{"compound": "monoclinic HfO2", "space_group": "P21/c", "system": "N on O's site, on the O site with 3 Hf neighbours at a mean 2.08 Å, net spin 0 μB at charge +1 and 1 μB at charge 0", "method": "HISS", "remark": "one charge is never the lowest (negative U); a lower electronic state was found; from an extrapolated curve; such values missed their lab check", "Franck–Condon shift d_FC in charge state 0, from the geometry of charge state +1 [eV]": 4.81}
{"compound": "β-N₄Si₃", "system": "N-site vacancy complexed with Ge on the Si site, N sublattice position coordinated by 3 Si atoms, mean separation 1.74 Å, total spin magnetization 0 μB (charge state -1), 1 μB (charge state -2), metastable state of the -1 defect", "method": "DD-r2SCAN", "remark": "such values missed their lab check", "Franck–Condon shift d_FC in charge state -1, from the geometry of charge state -2 [eV]": 1.08, "Huang–Rhys factor S for relaxation in charge state -1 from the geometry of charge state -2": 21, "energy of the effective phonon mode at charge -1, 1D configuration coordinate for the -1/-2 transition [meV]": 44, "Franck–Condon shift d_FC in charge state -2, from the geometry of charge state -1 [eV]": 1.00, "Huang–Rhys factor S for relaxation in charge state -2 from the geometry of charge state -1": 21, "energy of the effective phonon mode at charge -2, 1D configuration coordinate for the -1/-2 transition [meV]": 40}